Within r²SCAN+U, rhombohedral GaFe3Li4O8 (space group No. 166) is found to have a m* of holes parallel to the (001) plane of 2.3 m₀.

triclinic C18H24CuN2O12 (space group No. 2) was studied in r²SCAN+rVV10, where its principal EFG component V_zz at the N site equals 2.17 ×10²¹ V/m², its N quadrupolar asymmetry parameter η_Q equals 0.95, its absolute value of the nuclear quadrupole coupling constant of nitrogen equals 1.07 MHz, its maximum nitrogen nuclear quadrupole resonance (NQR) frequency equals 1.06 MHz, its principal EFG component V_zz at the Cu site equals -12.3 ×10²¹ V/m² and its Cu quadrupolar asymmetry parameter η_Q equals 0.16.